{"formula": "TiBe3MgB3P3O18", "sg": "P-6c2, no. 188", "xc": "r2SCAN, Reuss's bound at 300 K", "bulk modulus (Reuss bound) at 300 K calculated with r²SCAN [GPa]": 182.7}
{"formula": "BiNb6Sb", "sg": "Pm-3, no. 200", "xc": "r2SCAN, Reuss's bound at 300 K", "bulk modulus (Reuss bound) at 300 K calculated with r²SCAN [GPa]": 168.8}
{"formula": "Bi8Sm13Na19O40", "sg": "P1, no. 1", "xc": "r2SCAN+rVV10, Reuss's bound at 300 K", "bulk modulus (Reuss bound) at 300 K calculated with r²SCAN [GPa]": 67.0}
{"formula": "GaO", "sg": "Pnnm", "xc": "r2SCAN+rVV10, Reuss's bound at 300 K", "bulk modulus (Reuss bound) at 300 K calculated with r²SCAN [GPa]": 24.8}